Simulation summary

Sr2Ir (I4/mcm, tetragonal) | DFT (LDA) | E_form: -0.11 eV per atom
CuCo5 (C2/m, monoclinic) | DFT (PBEsol) | E_form: 0.07 eV per atom